First-principles data

Hf3RhCu2Al3 in No. 157, neutral Al on the Cu site (AlCu), 54-atom simulation cell, with respect to the elemental phases by r2SCAN+SOC (remark: doubtful: it includes the strain energy of another functional's geometry) → defect formation energy -0.38 eV